{"formula": "polar orthorhombic (Pca21) ZrO2 with Y on 3.12% of the cation sites and F on 1.56% of the anion sites", "case": "stress-free, one quasi-random Zr31YO63F cell, uniform polarization reversal through the tetragonal structure", "xc": "r2SCAN+rVV10", "remark": "not checked against measurements", "activation barrier for ferroelectric switching [meV per formula unit]": 41.5, "E_reversed − E_initial (dopants fixed in place) [meV per formula unit]": 3.4, "Ps = ΔP/2 along the c axis [μC cm⁻²]": 51.7}
{"formula": "single Sb-for-Si substitution 3.0 Å under the mixed Co–Si termination of CoSi(100)", "xc": "BEEF-vdW on rescaled rev-vdW-DF2 geometries", "remark": "the same calculation in rev-vdW-DF2 missed its lab check on pure metals; the clean slab may be magnetic", "energy change on replacing one silicon atom with antimony drawn from gaseous SbH3 less 3/2 H2, the removed atom going to solid silicon [eV]": 1.19}
{"formula": "CH2NH2(ads) → CH2(ads) + NH2(ads) on mixed-terminated (Al/Ni) NiAl(110)", "xc": "RPBE//rev-vdW-DF2", "forward activation barrier from the adsorbed reactant [eV]": 1.22}
{"formula": "cubic Cu", "sg": "Fm-3m", "case": "freestanding 0.72 nm (100) film, 4 atomic planes, ordered array of 7.8 Cl adatoms per nm² on the upper surface", "xc": "RPBE on rescaled r2SCAN geometries", "DOS(EF) normalised by the number of atoms in the conductor [states/(eV atom)]": 0.347}
{"formula": "amorphous In-Ga-Zn-O (In:Ga:Zn = 2:3:1)", "case": "O atom (bonded to 3 Ga; 3.54 Å from the defect) at an O vacancy (charge +2; the missing O was bonded to 1 In, 1 Ga and 1 Zn; nearest metals In at 2.8 Å, Zn at 2.9 Å, Ga at 3.1 Å, In at 3.3 Å and Ga at 3.5 Å)", "xc": "DFT (r2SCAN)", "remark": "not checked against measurements; a learned potential made the glass; includes a lasting rearrangement of the glass; without the cell's charged background, about 0.2 eV higher per unit of positive charge; with the core hole its sign may differ", "initial-state O 1s core-level binding energy shift relative to the O average in the defect-free film [eV]": 0.45, "initial-state O 1s core-level binding energy shift relative to the same atom in the defect-free structure [eV]": 0.49}
{"formula": "free-standing ZrO2 slab (parent phase: non-polar orthorhombic Pbcn, orientation: (011), cation layers: 8)", "case": "orientation given in the axes of a 5.0 × 5.6 × 5.2 Å cell, both faces clean", "xc": "r2SCAN+rVV10", "remark": "not checked against measurements; the Pbcn crystal isn't quite a minimum; the film left that phase as it relaxed, and what it became depends on the search", "average bond length d_avg in cation layer 1 from the surface (mean of both sides of the slab) [Å]": 2.041, "average bond length d_avg in cation layer 2 from the surface (mean of both sides of the slab) [Å]": 2.081, "average bond length d_avg in cation layer 3 from the surface (mean of both sides of the slab) [Å]": 2.127, "average bond length d_avg in cation layer 4 from the surface (mean of both sides of the slab) [Å]": 2.109}
{"formula": "NH2 adsorbed on bare GaN(10-10)", "case": "coverage 1.01 per nm², intact", "xc": "ωB97M-V//r2SCAN+rVV10", "remark": "not checked against measurements", "energy of adsorption, negative when adsorption is favorable [eV]": -2.11}
{"formula": "the gas-phase reaction Ru(allyl)2(CO)2 + H2 → Ru(allyl)H(CO)2 + propene", "xc": "transition-state theory on PBE0-D3(BJ)", "remark": "not checked against measurements; oxidative addition wasn't searched", "decadic logarithm of the rate per molecule (s⁻¹) at T = 200 °C with 100 Pa of the co-reactant": -7.1, "decadic logarithm of the rate per molecule (s⁻¹) at T = 300 °C with 100 Pa of the co-reactant": -5.1, "decadic logarithm of the rate per molecule (s⁻¹) at T = 400 °C with 100 Pa of the co-reactant": -3.7}
{"formula": "amorphous HfO2 with 6.7 OH per nm²", "case": "reaction O-H* + HfCl4 → O-HfCl3* + HCl at a full inhibitor layer of trimethoxy(propyl)silane (bound by Si(nPr)(OMe)3 + H* → SiC5H13O2* + CH4O; 2.5 per nm²), 1.19 nm² cell", "xc": "optB88-vdW//r2SCAN+rVV10", "remark": "not checked against measurements; one patch of a glass that a learned potential made", "ΔE, separated reactants → separated products [eV]": 0.11}
{"formula": "reaction Ru(chd)(CO)3(g) + 3 N2O(g) → Ru(s) + C6H6(g) + 3 CO2(g) + H2(g) + 3 N2(g)", "case": "chd: 1,3-cyclohexadiene", "xc": "optB88-vdW//rev-vdW-DF2", "remark": "this method missed its lab check, putting depositions too far uphill", "reaction energy without zero-point or thermal corrections [eV]": -8.04, "free energy change of the reaction at 200 °C, 1 bar of each gas [eV]": -10.83, "free energy change of the reaction at 300 °C, 1 bar of each gas [eV]": -11.34, "free energy change of the reaction at 400 °C, 1 bar of each gas [eV]": -11.86}
{"formula": "gaseous VCl3(NHMe)", "case": "name: trichloro(methylamido)vanadium", "xc": "r2SCAN-D4//ωB97X-D3(BJ)", "remark": "not checked against measurements", "vertical electron affinity [eV]": 1.99, "adiabatic electron affinity (EA_a) [eV]": 2.54, "vertical detachment energy (VDE) of the anion [eV]": 2.89}
{"formula": "wurtzite ZnO", "case": "O-site As (As_O)", "xc": "r2SCAN with HSE06 band edges", "remark": "the host's gap may be too narrow; this method missed its lab check", "ε(+/0) − Ev [eV]": 1.41, "Ec − ε(+/0) [eV]": 1.13, "ε(0/-) − Ev [eV]": 2.00, "Ec − ε(0/-) [eV]": 0.54, "measured": "ZnO (P63mc): defect level above the valence band 180 meV (for As, acceptor, from temperature dependence of photoluminescence), defect level above the valence band 0.18 eV (for As, acceptor, activation energy)"}
{"formula": "amorphous SiO2 with a methylated surface, used as a model of SiOCH, having 2.8 Si-CH3 and 1.4 OH per square nanometer", "case": "FC6H4NH2 adsorbed, in-plane cell area 1.45 nm², pressure of the gas 10 Pa", "xc": "transition-state theory on ωB97M-V//r2SCAN+rVV10", "remark": "not checked against measurements; one patch of a glass that a learned potential made; the slab may have a lower form", "log10 of the equilibrium fractional coverage by the intact molecule at 250 °C, ignoring reactions": -4.9}
{"formula": "β-phase Si3N4(0001) with surface group densities of 6.0 nm⁻² (NH2) and 6.0 nm⁻² (NH)", "case": "reaction N-SiH(NMe2)2* + H → N-SiH(NMe2)* + HNMe2 (ligand's removal by a hydrogen atom; following N-H* + SiH(NMe2)3 → N-SiH(NMe2)2* + HNMe2; the grafted Si is bonded to one NH of the surface), 1.50 nm² slab cell", "xc": "HSE06-D3(BJ)//r2SCAN+rVV10 with a ωB97M-V cluster correction", "remark": "not checked against measurements; the saddle covers only part of the step", "transition-state energy relative to the adsorbed state [eV]": 0.21, "TS energy vs. separated reactants [eV]": 0.18, "effective energy barrier including the desorption step (largest climb from any state to any later state) [eV]": 0.25}
{"formula": "gas-phase reaction AuMe(C2Me2) → AuMe + butyne", "case": "C2Me2: 2-butyne, butyne: 2-butyne", "xc": "a collision-limit estimate on PBE0-D3(BJ)", "remark": "not checked against measurements", "maximum possible log10 k∞ at 200 °C, k∞ in s⁻¹": 3.6, "maximum possible log10 k∞ at 300 °C, k∞ in s⁻¹": 5.9, "maximum possible log10 k∞ at 400 °C, k∞ in s⁻¹": 7.4}
{"formula": "Cl interstitial in amorphous InGaZnO4", "case": "charge -1, as a chloride ion, with Cl bonded to In at 2.57 Å, In at 2.81 Å, In at 2.93 Å", "xc": "DFT (r2SCAN)", "remark": "a learned potential made the glass", "highest harmonic frequency from a partial Hessian of the defect atoms only [cm^-1]": 235, "net charge on that Cl (Bader partitioning) [e]": -0.65}